Simulation summary

At the transition-state theory on r2SCAN+rVV10 level, the reaction [C4H9S]* + Ru(EtCp)2 → EtCp* + [C4H9S]Ru(EtCp) (Ru(EtCp)2 = bis(ethylcyclopentadienyl)ruthenium) at a full inhibitor layer of butanethiol (bound by BuSH → C4H9S* + ½ H2; 5.9 per nm²) on clean copper (100) surface (at a gas pressure of 10 Pa, in a 1.01 nm² simulation cell) (remark: not checked against measurements; a surface atom is drawn up, over an unknown barrier; an inhibitor lifts off the surface, over an unknown barrier; crowded by its periodic images; from a constrained structure, not a true saddle; the final products' energy is unknown; with estimated vibrations) shows a log10(net TOF / s⁻¹) at 150 °C, without competing reactions of -56.1, a log10(net TOF / s⁻¹) at 250 °C, without competing reactions of -45.5 and a log10(net TOF / s⁻¹) at 350 °C, without competing reactions of -38.3. According to transition-state theory on r2SCAN+rVV10, the reaction C5H7O2* + H2O → Hacac + OH* at a full inhibitor layer of acetylacetone (enol) (bound by Hacac + OH* → C5H7O2* + H2O; 3.3 per nm²) on amorphous HfO2 with 6.7 OH per nm² (1.19 nm² cell, gas at 10 Pa) (remark: this method missed its lab check on layers' densities and losses; a lower path may exist; one patch of a glass that a learned potential made; the loss may only thin the layer; the saddle may be that of another motion) has a log10(net TOF / s⁻¹) at 150 °C, without competing reactions of -13.4, a log10(net TOF / s⁻¹) at 250 °C, without competing reactions of -10.7, a log10(net TOF / s⁻¹) at 350 °C, without competing reactions of -8.8 and a log10(net TOF / s⁻¹) at 450 °C, without competing reactions of -7.4. According to transition-state theory on r2SCAN+rVV10, the reaction C6H5S* + H2O → PhSH + OH* at a full inhibitor layer of benzenethiol (bound by PhSH → C6H5S* + ½ H2; 2.0 per nm²) on clean tungsten (110) surface (at a gas pressure of 10 Pa, in a 1.48 nm² simulation cell) (remark: this method missed its lab check on layers' densities and losses; the loss may only thin the layer) has a log10(net TOF / s⁻¹) at 150 °C, without competing reactions of -35.4, a log10(net TOF / s⁻¹) at 250 °C, without competing reactions of -27.1, a log10(net TOF / s⁻¹) at 350 °C, without competing reactions of -21.5 and a log10(net TOF / s⁻¹) at 450 °C, without competing reactions of -17.4. At the transition-state theory on rev-vdW-DF2//r2SCAN+rVV10 level, the reaction CCTBA → Co2(CO)5(C6H10)* + CO (CCTBA = dicobalt hexacarbonyl tert-butylacetylene) at a full inhibitor layer of (dimethylamino)trimethylsilane (bound by SiMe3(NMe2) + H* → SiC3H9* + C2H7N; 2.8 per nm²), less one molecule per cell, on amorphous SiO2 with 4.1 OH per nm² (1.45 nm² cell, gas at 10 Pa) (remark: not checked against measurements; from a constrained structure, not a true saddle; one patch of a glass that a learned potential made; the slab has a lower form; with estimated vibrations) shows a log10(net TOF / s⁻¹) at 150 °C, without competing reactions of -10.5, a log10(net TOF / s⁻¹) at 250 °C, without competing reactions of -8.6 and a log10(net TOF / s⁻¹) at 350 °C, without competing reactions of -7.3. According to transition-state theory on optB88-vdW//r2SCAN+rVV10, the reaction [C6H6N]* + Ru(EtCp)(NC4H4) → EtCp* + [C6H6N]Ru(NC4H4) (Ru(EtCp)(NC4H4) = (ethylcyclopentadienyl)(pyrrolyl)ruthenium) at a full inhibitor layer of aniline (bound by aniline → C6H6N* + ½ H2; 4.5 per nm²) on bare TiN(100) slab (at a gas pressure of 10 Pa, in a 1.78 nm² simulation cell) (remark: not checked against measurements; from a constrained structure, not a true saddle; its electronic state is in doubt; the final products' energy is unknown; with estimated vibrations) has a log10(net TOF / s⁻¹) at 150 °C, without competing reactions of -71.3, a log10(net TOF / s⁻¹) at 250 °C, without competing reactions of -57.9 and a log10(net TOF / s⁻¹) at 350 °C, without competing reactions of -48.7. According to transition-state theory on optB88-vdW//r2SCAN+rVV10, the reaction C3H9Si* → CH3* + C2H6Si* at a full inhibitor layer of (dimethylamino)trimethylsilane (bound by SiMe3(NMe2) → SiC3H9* + C2H6N*; 1.1 per nm²) on O-precovered Ru(0001) (θ = 0.25 ML, hcp hollows, 2×2 structure) (supercell area of 1.76 nm²) (remark: r2SCAN+rVV10 missed its lab check on layers' densities and losses; faster ways of decomposing weren't searched; the product can fall back, so it assumes a further step that takes 1 s; the products may lie far above their lowest places; with estimated vibrations) has a log10(net TOF / s⁻¹) at 150 °C, without competing reactions of -12.2, a log10(net TOF / s⁻¹) at 250 °C, without competing reactions of -10.0, a log10(net TOF / s⁻¹) at 350 °C, without competing reactions of -8.5 and a log10(net TOF / s⁻¹) at 450 °C, without competing reactions of -7.4.